Compound; Space group; Functional; Volume-normalized absorption cross section of a small nanosphere in water (400–700 nm) [μm²/μm³]; Volume-normalized absorption cross section of a small nanosphere in water (700–1350 nm) [μm²/μm³]
Ba4PAt3; No. 65; r²SCAN+rVV10; 10; 25
La4IrAsSe2; No. 10; r²SCAN+rVV10; 8.0; 7.4
Mg2Ag6Sn; No. 12; r2SCAN; 15; 3.5
NaCd6F12; R-3; r2SCAN; 1.4; 34
ZrMo; No. 129; r2SCAN; 11; 4.1
Ba2PdSb2; No. 12; r²SCAN+rVV10; 17; 7.0
Y2ScPt2; No. 127; r2SCAN; 22; 5.0
Y4RuCu2In; R-3m; r2SCAN; 17; 7.8
Pt3Ag7; Amm2; r2SCAN; 20; 4.9
MnFeIr6; No. 123; r2SCAN; 7.8; 2.3
Y5CuPb3; No. 193; r2SCAN; 16; 5.4
SrPd3P; P4mm; r2SCAN; 18; 6.0
Sr3Cu2P4; No. 12; r2SCAN; 14; 6.5
Y3Ag5Al6; No. 71; r2SCAN; 18; 4.9
Ca2AgIn7; No. 115; r2SCAN; 11; 4.6
TaMoC; P4/nmm; r2SCAN; 14; 5.4